Computed values

Formula  System  Method  Remark  Result
α-cristobalite SiO2(101) with 4.9 single silanols per nm²  reaction O-H* + RuCp2 → O-Ru(C5H5)* + CpH (first ligand exchange), 1.63 nm² cell  RPBE//r²SCAN+rVV10  not checked against measurements  reactant adsorption energy (negative if bound) 0.20 eV; reaction energy ΔE, separated reactants → separated products 2.17 eV; best-site reaction energy including product desorption, from separated reactants to separated products (best of the sites found) 2.17 eV; reaction energy from separated reactants to adsorbed products, before desorption 1.58 eV; ΔE_des of the gaseous product 0.60 eV
Si(110), with one H on each top Si atom  etch step (*Si)(*SiH)2SiH + NH3(g) → (*SiH)2SiH(NH2) + *SiH (NH3 breaking the Si-Si back bond), 1.25 nm² cell  rev-vdW-DF2//r²SCAN+rVV10  not checked against measurements  E_ads of the reactant (negative if bound) -0.14 eV; energy of the product state with respect to the non-interacting reactants 0.22 eV; reaction energy at the most favourable site found (product relative to separated reactants) 0.18 eV
2×1-reconstructed Si0.5Ge0.5(100) surface, one H per dimer atom  etch step (*Ge)2(*GeH)SiF + HF(g) → (*Ge)2SiF2 + *GeH2 (HF breaking the Si-Ge dimer bond), initial Si site coordination: 1 F at 1.61 Å + 3 Ge at 2.38/2.39/2.45 Å, A_cell = 1.22 nm²  HSE06-D3(BJ)//r²SCAN+rVV10  not checked against measurements; one random arrangement of the alloy  reactant adsorption energy before reaction (negative means binding) -0.26 eV; reaction energy ΔEr from the isolated reactants to the product -1.28 eV
fluorinated β-Ga2O3(010) with 11.6 F/nm²  ligand transfer F* + SiBr4 → Br* + SiFBr3, which hands Br to a top Ga atom (originally bonded to 3 F and 2 O), in-plane supercell area: 1.37 nm2  rev-vdW-DF2//r²SCAN+rVV10  not checked against measurements; the surface is metastable, as it has a lower form  reactant adsorption energy before reaction (negative means binding) -0.68 eV; overall reaction energy, separated reactants to separated products -0.94 eV; reaction energy from the separated reactants to the adsorbed products, before desorption -1.37 eV; energy change on desorption of the gaseous product 0.44 eV; reaction energy ΔE = E(separated products) − E(separated reactants), lowest-energy surface structure found -1.07 eV
otherwise H-passivated Ge(001)-2×1 surface  reaction SiH4(g) → SiH3* + H* (dissociative adsorption) at the two atoms of one dimer (bare Ge and bare Ge), 2.56 nm² simulation cell  r²SCAN+rVV10  not checked against measurements  reactant adsorption energy (negative if bound) -0.33 eV; overall reaction energy, from the separated reactants to the product -1.70 eV
bare a-HfO2  etch step NF3(g) → 2 F (each on 1 Hf) + NF (on 1 O) (NF3 breaking its N-F bond), in-plane supercell area: 1.19 nm2  ωB97M-V//r²SCAN+rVV10  not checked against measurements; one patch of a glass that a learned potential made  reactant adsorption energy before reaction (negative means binding) -0.58 eV; reaction energy ΔEr from the isolated reactants to the product -5.04 eV
bare amorphous InGaZnO4  etch step Br2(g) → Br (on 1 In and 1 Zn) + Br (on 1 O) (Br2 breaking its Br-Br bond), 1.16 nm² cell  RPBE//r²SCAN+rVV10  not checked against measurements; one patch of a glass that a learned potential made  E_ads of the reactant (negative if bound) -0.52 eV; energy of the product state with respect to the non-interacting reactants -0.13 eV
amorphous Si2N2O with 1.7 NH2, 3.4 OH and 3.4 NH per nm²  reaction NH2* + H2O2 → OOH* + NH3 (surface group's replacement), 1.18 nm² simulation cell  rev-vdW-DF2//r²SCAN+rVV10  not checked against measurements; one patch of a glass that a learned potential made  reactant adsorption energy (negative if bound) -0.71 eV; best-site reaction energy including product desorption, from separated reactants to separated products (best of the sites found) -0.55 eV
β-Si3N4(0001) slab capped with 6.0 NH2/nm² and 6.0 NH/nm²  etch step (*N)2(*NH)Si(SH) + H2O(g) → (*N)2Si(OH)(SH)···*NH2 (H2O adding across the Si-N back bond (to *NH)), lateral cell size: 1.50 nm²  r²SCAN+rVV10  not checked against measurements  E_ads of the reactant (negative if bound) -0.45 eV; energy of the product state with respect to the non-interacting reactants 0.69 eV
AlN(10-10), with one NH2 on each top Al and one H on each top N  reaction N-H* + ZrCp(NMe2)3 → N-Zr(C5H5)(NMe2)2* + HNMe2 (first ligand exchange), 0.93 nm² cell  ωB97M-V//r²SCAN+rVV10  not checked against measurements  reactant adsorption energy (negative if bound) -1.03 eV; reaction energy ΔE, separated reactants → separated products -0.55 eV; best-site reaction energy including product desorption, from separated reactants to separated products (best of the sites found) -0.73 eV; reaction energy from separated reactants to adsorbed products, before desorption -0.38 eV
adsorbate-free GaAs(001)-β2(2×4)  reaction PH3(g) → PH2* + H* (dissociative adsorption) at the two atoms of one dimer (bare As and bare As), top-dimer site, 2.55 nm² simulation cell  RPBE//r²SCAN+rVV10  not checked against measurements  reactant adsorption energy (negative if bound) -0.15 eV; overall reaction energy, from the separated reactants to the product 0.79 eV
4H-SiC(0001), with one H on each top Si atom  etch step (*C)3SiH + NF2(g) → (*C)3Si• + NHF2(g) (NF2• taking H), 0.98 nm² cell  rev-vdW-DF2//r²SCAN+rVV10  not checked against measurements; on the hexagonally stacked one of this polytype's two terraces  E_ads of the reactant (negative if bound) -0.10 eV; overall reaction energy (isolated reactants to isolated products) 0.59 eV; reaction energy from separated reactants to adsorbed products 0.35 eV; E_des of the gaseous product 0.24 eV
monolayer MoS2  etch step Cl2(g) → Cl (held as an anion, near the surface but with no covalent bond to it) + Cl (on 1 S) (Cl2 breaking its Cl-Cl bond), 1.40 nm² cell  rev-vdW-DF2//r²SCAN+rVV10  not checked against measurements  reactant adsorption energy before reaction (negative means binding) -0.27 eV; reaction energy ΔEr from the isolated reactants to the product 0.76 eV
clean α-Al2O3(0001) surface  ligand transfer O* + COCl2 → O-COCl* + Cl*, which hands Cl to a top Al atom (originally bonded to 3 O), in-plane supercell area: 1.37 nm2  r²SCAN+rVV10  not checked against measurements  reactant adsorption energy before reaction (negative means binding) -1.00 eV; reaction energy ΔEr from the isolated reactants to the product -2.46 eV; reaction energy relative to the separated reactants, at the most favorable site found -2.54 eV